| formula | space group | system | method | surface energy [J/m2] |
|---|---|---|---|---|
| Co1 Fe1 Ti2 | Fm-3m, no. 225 | (331) surface plane | r²SCAN | 2.63 |